HSE06 predicts that PdVS2(11-20) in No. 187 (t_film = 6.1 Å) (remark: doubtful: it includes the strain energy of another functional's geometry) has a surface energy of 1.07 J/m².
HSE06 gives In5FeLa in No. 123 (remark: not the ground state; doubtful: the cells may be in different spin or electronic states, so their differences needn't come from the stated change) a density of states within about 0.4 eV of the Fermi energy of 0.460 states/eV per atom, a spin polarization near E_F of -14.27 % and a maximum spin magnetic moment on a single atom of 3.035 μB.
r2SCAN+rVV10 gives Pt substituting for Ag in AgCuAsO4 in I-4 (1 in 4) a cell spin magnetic moment of 3 μB and a maximum spin magnetic moment on a single atom of 0.577 μB.
BEEF-vdW predicts that Rh7Cr in No. 225 has a density of states within about 0.4 eV of the Fermi energy of 1.216 states/eV per atom, a spin polarization near E_F of 15.85 % and a maximum spin magnetic moment on a single atom of 2.388 μB.
PET-OMat-S+D3(BJ) (machine-learned potential) gives CaSrNI in No. 166 a Voigt–Reuss–Hill shear modulus of 30.09 GPa, a Hill Young's modulus E_H of 75.16 GPa, an elastic modulus C11 of 98.10 GPa, an elastic modulus C12 of 33.61 GPa, an elastic modulus C13 of 24.00 GPa and an elastic modulus C33 of 90.58 GPa.
r2SCAN gives Pt4NiSc in No. 65 a mean atomic volume of 16.4 Å³/atom.
r2SCAN gives Cu2Ag3 in No. 129 a density of states within about 0.2 eV of the Fermi energy of 0.269 states/eV per atom.
WC predicts that the (110) surface of TaRu2In in Fm-3m (6.7 Å film) (remark: doubtful) has a density of states within about 0.2 eV of the Fermi energy of 0.832 states/eV per atom.
LDA gives a nanosheet of PtTaSe3Te in No. 8 (1L) (remark: doubtful) a vacuum work function of 4.57 eV.
r2SCAN predicts that Na_{Li} in LiN3 in No. 12 (on 1 of 12 sublattice sites) has a lattice constant a of 5.605 angstrom, a lattice parameter b of 3.322 angstrom, a unit-cell edge length c of 4.886 angstrom, a mean dopant-site bond length (CN = 6) of 2.395 angstrom and a relative change in volume per atom of 2.626 %.
mBEEF predicts that O_{i}× in AlCu3Ca2Ge4 in No. 115 (30-atom cell, chemical potentials of the pure elements) (remark: doubtful: it includes the strain energy of another functional's geometry) has a defect formation energy of -2.35 eV.
HISS gives Cs2TeI4(101) in No. 139 (t_film = 19.3 Å) an IP of 5.83 eV.